Computed values

Calculations on neutral titanium on the tungsten site (Ti_W) in W2TiMoTe8 (space group No. 187) (36-atom simulation cell, with respect to the elemental phases) with rVV10 yield an energy of formation of -1.26 eV.

With DFT (PBEsol), we obtain for neutral interstitial argon (Ar_i) in YRhAu2 (space group No. 123) (32-atom simulation cell, with respect to the elemental phases) an energy of formation of 6.96 eV.

Calculations on neutral gallium on the aluminum site (Ga_Al) (site 1 of 3) in InGaAl3P5 (space group No. 8) (30-atom simulation cell, with respect to the elemental phases) with r2SCAN meta-GGA yield an energy of formation of 0.49 eV.

Calculations on a neutral Zr vacancy (next to 12 Al, 3 Y and 1 Zr) in YZr3Al8 (space group R3m) (36-atom cell, from the pure elements) with MACE-MPA-0 (machine-learned potential) yield an energy of formation of 2.26 eV.

With HSE06 hybrid DFT, we obtain for neutral palladium on the gallium site (Pd_Ga) (4-fold site) in Sr2Pd4Ga3Al (space group No. 115) (40-atom simulation cell, with respect to the elemental phases) (remark: doubtful: it includes the strain energy of another functional's geometry) an energy of formation of 0.23 eV.

Calculations on neutral interstitial selenium (Se_i) in MnSe2O5 (space group No. 15) (32-atom simulation cell, with respect to the elemental phases) with r²SCAN+rVV10 yield an energy of formation of 2.94 eV.

Calculations on neutral interstitial hydrogen (H_i) in Ta2VO6 (space group No. 162) (27-atom simulation cell, with respect to the elemental phases) with r2SCAN meta-GGA yield an energy of formation of 0.90 eV.

Calculations on a neutral Ta interstitial in TiHfTaSe6 (space group P3m1) (36-atom cell, from the pure elements) with rVV10 yield an energy of formation of -0.39 eV.